DFT results

Compound; Symmetry; Theory; Result
YCo2Si2; I4/mmm, tetragonal; r²SCAN; root-mean-square Fermi speed ⟨v_F²⟩^(1/2) 4.68 10⁵ m/s
Sc4Fe3Co5; P-6m2, hexagonal; r²SCAN; "root-mean-square Fermi speed ⟨v_F²⟩^(1/2) 2.53 10⁵ m/s; plasma frequency ωp along a 2.90 eV; plasma frequency for light polarized along b 2.90 eV; ωp,c 3.02 eV"
TaNi; Cmcm, orthorhombic; r²SCAN; "root-mean-square Fermi speed ⟨v_F²⟩^(1/2) 3.08 10⁵ m/s; plasma frequency ωp along a 4.02 eV; plasma frequency for light polarized along b 2.82 eV; ωp,c 3.89 eV"
Co7Al3; C2/m; r²SCAN; "root-mean-square Fermi speed ⟨v_F²⟩^(1/2) 5.06 10⁵ m/s; plasma frequency ωp along a 5.22 eV; plasma frequency for light polarized along b 5.92 eV; ωp,c 5.12 eV"
C15 LuCo2; -; r²SCAN; "root-mean-square Fermi speed ⟨v_F²⟩^(1/2) 2.51 10⁵ m/s; plasma frequency ωp along a 3.47 eV; plasma frequency for light polarized along b 3.47 eV; ωp,c 3.47 eV"
W2ReRh3; P2/c, monoclinic; r²SCAN; root-mean-square Fermi speed ⟨v_F²⟩^(1/2) 5.38 10⁵ m/s
Ta3W2Ni4; I4/mmm, tetragonal; r²SCAN; "root-mean-square Fermi speed ⟨v_F²⟩^(1/2) 4.12 10⁵ m/s; plasma frequency ωp along a 4.20 eV; plasma frequency for light polarized along b 4.20 eV; ωp,c 2.43 eV"
TaRu3; Pm-3m, cubic; r²SCAN; "root-mean-square Fermi speed ⟨v_F²⟩^(1/2) 5.96 10⁵ m/s; plasma frequency ωp along a 7.90 eV; plasma frequency for light polarized along b 7.90 eV; ωp,c 7.90 eV"
MoBe2; I4/mmm, tetragonal; r²SCAN; "root-mean-square Fermi speed ⟨v_F²⟩^(1/2) 6.41 10⁵ m/s; plasma frequency ωp along a 6.48 eV; plasma frequency for light polarized along b 6.48 eV; ωp,c 4.64 eV"
WRu2Ir; Cmcm, orthorhombic; r²SCAN; "root-mean-square Fermi speed ⟨v_F²⟩^(1/2) 4.31 10⁵ m/s; plasma frequency ωp along a 4.75 eV; plasma frequency for light polarized along b 4.75 eV; ωp,c 4.84 eV"
Fe3Co4Al; Im-3m, cubic; r²SCAN; "root-mean-square Fermi speed ⟨v_F²⟩^(1/2) 7.95 10⁵ m/s; plasma frequency ωp along a 5.30 eV; plasma frequency for light polarized along b 5.30 eV; ωp,c 5.30 eV"
manganese aluminum; I41/amd, tetragonal; r²SCAN; "root-mean-square Fermi speed ⟨v_F²⟩^(1/2) 5.61 10⁵ m/s; plasma frequency ωp along a 5.09 eV; plasma frequency for light polarized along b 5.09 eV; ωp,c 3.52 eV"
ReRh; Pmma, orthorhombic; r²SCAN; "root-mean-square Fermi speed ⟨v_F²⟩^(1/2) 5.52 10⁵ m/s; plasma frequency ωp along a 5.54 eV; plasma frequency for light polarized along b 7.06 eV; ωp,c 4.28 eV"
Hf2GaAl; P4/mmm, tetragonal; r²SCAN; "root-mean-square Fermi speed ⟨v_F²⟩^(1/2) 6.23 10⁵ m/s; plasma frequency ωp along a 6.06 eV; plasma frequency for light polarized along b 6.06 eV; ωp,c 5.13 eV"
Co2RuAl3; P-3m1, trigonal; r²SCAN; "root-mean-square Fermi speed ⟨v_F²⟩^(1/2) 6.87 10⁵ m/s; plasma frequency ωp along a 5.22 eV; plasma frequency for light polarized along b 5.22 eV; ωp,c 4.78 eV"
HfZrNi2; Pmma, orthorhombic; r²SCAN; "root-mean-square Fermi speed ⟨v_F²⟩^(1/2) 4.03 10⁵ m/s; plasma frequency ωp along a 3.29 eV; plasma frequency for light polarized along b 4.17 eV; ωp,c 3.35 eV"